{"formula": "a-InGaZnO4 (cooling rate 3 K/ps)", "case": "In atom (bonded to 6 O; 3.40 Å from the defect) at an O vacancy holding two H (charge +2; as one H on metal and a hydroxyl; the missing O was bonded to 3 Ga; nearest metals Ga at 1.6 Å, Ga at 2.1 Å, Ga at 2.7 Å, Ga at 2.9 Å and In at 3.4 Å)", "xc": "r2SCAN", "remark": "not checked against measurements; a learned potential made the glass; includes a lasting rearrangement of the glass; without the cell's charged background, about 0.2 eV higher per unit of positive charge; with the core hole its sign may differ", "initial-state In 1s binding-energy shift (relative to its element's mean in the defect-free film) [eV]": -0.08, "initial-state In 1s binding-energy shift (relative to the same atom without the defect) [eV]": 0.18}